Computed values

We ran r²SCAN+rVV10 on a surface N atom (bonded to 2 H and Si, and to Hf of the adsorbate; donating 2 H bonds to N; level with the adsorbate-free surface's top heavy atom; one of 2 alike) beside the adsorbed product of the step Hf-N-H* + AlMe3 → Hf-N-AlMe2* + CH4 (earlier: HfCl4 binds at N-H and loses Cl as HCl, then NH3 replaces the grafted group's Cl with NH2, releasing HCl (three times)) on (0001)-oriented β-Si3N4 with surface concentrations of 6.0 × 10¹⁴ NH2/cm² and 6.0 × 10¹⁴ NH/cm² (0.67 nm⁻² coverage) (remark: the product may have lower forms) and found that its d_min(N–H) is 1.01 angstrom, its maximum bond distance r_max(N–H) is 1.02 angstrom, its d(N–Si) is 1.75 angstrom, its N–Hf bond length to the adsorbate is 2.46 angstrom and its closest H···N contact among donated hydrogen bonds is 2.03 angstrom.
When N occupying the oxygen site in a-InGaZnO4 (at an O site with original bond lengths of 1.85 and 1.86 Å (Ga–O) and 2.11 Å (Zn–O)) is calculated with HISS (remark: a learned potential made the glass; not checked against measurements, and a related check on crystals missed; a single hole may be bound too weakly; one site in one model), the (-/0) acceptor level below the conduction band is 1.16 eV and the (-/0) acceptor level above the valence band is 2.11 eV.
When C2H2-adsorbed α-cristobalite SiO2 (101) surface, 4.9 single silanol groups/nm² (0.61 intact molecules per nm²) is calculated with r²SCAN+rVV10 (remark: at best metastable, as a reacted form is lower in r2SCAN+rVV10), the closest-contact distance between adsorbate H and surface O atoms not bonded to each other is 2.10 angstrom, the largest change in carbon-hydrogen bond length on adsorption is 0.011 angstrom and the largest C-C bond length change upon adsorption is 0.004 angstrom.
We ran DFT (r2SCAN) on Mn substituting for Al at the Σ5 (310)[001] symmetric tilt grain boundary in CsCl-type NiAl (substituting for Al 1.3 Å from the boundary plane, one solute atom per 0.78 nm²) (remark: not checked against measurements) and found that its segregation energy E_seg (zero: solute substituting in bulk NiAl, negative: bound) is -0.09 eV.